First-principles data

YTi2Rh2 (space group I4/mmm, no. 139), (100) facet, film 8.4 angstroms in thickness by optB86b-vdW → workfunction 3.95 eV